Computed values

Formula & Symmetry & Case & expt. & Method & Result \\
\hline
B2 MgAg & Pm-3m & +1.5% biaxial strain in the (001) plane & unstrained MgAg (Pm-3m): band gap = 0 eV (metallic, no gap) & LDA & calculated E_g 0.00 eV \\
AgAl3 & I4/mmm & - & - & r2SCAN & phonon resistivity ρ_ph perpendicular to c at room temperature 5.789 micro-ohm cm; phonon resistivity ρ_ph parallel to c at room temperature 6.339 micro-ohm cm; dimensionless electron–phonon coupling λ_el-ph 0.522; 300 K electron mean free path 11.90 nm \\